{"compound": "Mg3Pt2Be3", "space_group": "R-3m, no. 166", "method": "linear response in PBEsol", "electron-phonon coupling λ": 0.81}
{"compound": "beta-WB", "space_group": "Cmcm, no. 63", "method": "linear response in PBEsol", "electron-phonon coupling λ": 0.67}
{"compound": "TiTaRu2", "space_group": "Fm-3m, no. 225", "method": "linear response in PBEsol", "electron-phonon coupling λ": 0.83}
{"compound": "LuRu2Si2", "space_group": "I4/mmm, no. 139", "method": "linear response in PBEsol", "electron-phonon coupling λ": 0.31}
{"compound": "Hf2Ta5Pd", "space_group": "P4/mmm, no. 123", "method": "linear response in PBEsol", "electron-phonon coupling λ": 0.74}
{"compound": "Sr2CuGa", "space_group": "R3m, no. 160", "method": "linear response in PBEsol", "electron-phonon coupling λ": 0.39}
{"compound": "Mo5Re3", "space_group": "Im-3m, no. 229", "method": "linear response in PBEsol", "electron-phonon coupling λ": 1.23}
{"compound": "PdCuH", "space_group": "P4/mmm", "method": "linear response in PBEsol", "electron-phonon coupling λ": 0.29}
{"compound": "Na2PdH2", "space_group": "I4/mmm", "method": "linear response in PBEsol", "electron-phonon coupling λ": 0.13}
{"compound": "Ba2Zn", "space_group": "I4/mmm, no. 139", "method": "linear response in PBEsol", "electron-phonon coupling λ": 0.55}
{"compound": "LaAlBr", "space_group": "P-3m1, no. 164", "method": "linear response in PBEsol", "electron-phonon coupling λ": 0.27}
{"compound": "SbSe2", "space_group": "P-3m1, no. 164", "method": "linear response in PBEsol", "electron-phonon coupling λ": 1.13}
{"compound": "ordered Na0.2Li0.8", "space_group": "R-3m, no. 166", "method": "linear response in PBEsol", "electron-phonon coupling λ": 0.34}
{"compound": "Ti2NH", "space_group": "P3m1", "method": "linear response in PBEsol", "electron-phonon coupling λ": 0.18}
{"compound": "LiPb3", "space_group": "Pm-3m, no. 221", "method": "linear response in PBEsol", "electron-phonon coupling λ": 1.07}
{"compound": "La6YTh", "space_group": "P3m1, no. 156", "method": "linear response in PBEsol", "electron-phonon coupling λ": 1.42}
{"compound": "RuIrInSn3", "space_group": "R3m, no. 160", "method": "linear response in PBEsol", "electron-phonon coupling λ": 0.83}
{"compound": "BiPdS", "space_group": "P213", "method": "linear response in PBEsol", "electron-phonon coupling λ": 0.41}
{"compound": "LiY2MgRh8", "space_group": "P-4m2, no. 115", "method": "linear response in PBEsol", "electron-phonon coupling λ": 0.92}
{"compound": "CuTlGa3", "space_group": "P4/nmm, no. 129", "method": "linear response in r²SCAN", "electron-phonon coupling λ": 0.98}
{"compound": "ε-HfH2", "space_group": "I4/mmm", "method": "linear response in PBEsol", "electron-phonon coupling λ": 0.20}
{"compound": "NiAs-type TiAs", "space_group": "P63/mmc", "method": "linear response in PBEsol", "electron-phonon coupling λ": 0.34}
{"compound": "LiTa2S4", "space_group": "P-3m1, no. 164", "method": "linear response in PBEsol", "electron-phonon coupling λ": 0.45}
{"compound": "LiHg5", "space_group": "P-62m, no. 189", "method": "linear response in PBEsol", "electron-phonon coupling λ": 1.05}